Computed values

Li2BeO2 (101) (I-42d, tetragonal) by r²SCAN → ionization energy 4.5 eV
CaTa6Ru3 (001) (P4/mmm, tetragonal) by r²SCAN → work function 2.4 eV
CaTiN2 (P4/nmm, tetragonal) by r²SCAN → net moment 0.0 μB/atom
Pd/Ir(111) surface strained by −1.3% by VASP (RPBE) → d-band centre -2.08 eV, lowest exchange energy with the second layer 0.57 eV, height of OH above the scaling line 0.07 eV, overpotential of oxygen reduction 0.654 V
CsICl2 (R-3m, rhombohedral) by r²SCAN+rVV10 → density 4.00 g/cm³, energy above competing phases -52 meV/atom, cohesive energy 2.60 eV/atom; vs lab value: density 3.86 g/cm³
CsNaMg(CO3)2 (R-3, rhombohedral) by HSE06+D3 → calculated least direct gap 5.55 eV, density 3.51 g/cm³
crystal of SnO with potassium doping of 10^20.1 per cm³, thermally annealed at 275 °C following 400 °C growth at anion share 1 under hydrogen at 10^−2.5 bar by VASP (PBEsol with hybrid band edges) (remark: hydrogen from H2 or its compound with the anion, whichever gives it the lower chemical potential; in holes, at the solubility limit) → log10 of the doping limit per cm³ 17.16
ZnSe with 44% ZnS, doped with 10^17 cm⁻³ Na, grown at 1000 °C with anion share 1 by VASP (PBEsol with hybrid band edges) → log10 of the solubility per cm³ 17.65, supersaturation -0.198 eV